Simulation summary

Crystal; System; Theory; Remark; ¹¹⁵In NQCC (C_Q) [MHz]
amorphous InGaZnO4 (cooled at 3 K/ps); "In atom (bonded to 6 O; to 5 O without the defect; 3.35 Å from the defect) at interstitial H (charge -1; as H on metal; nearest metals Zn at 1.6 Å, In at 1.8 Å, In at 3.4 Å, In at 3.4 Å and Zn at 3.4 Å)"; HSE06 on r2SCAN geometries; "such values missed their lab check, which had only other elements; a learned potential made the glass; usually not the lowest form at this charge; includes a lasting rearrangement of the glass"; 295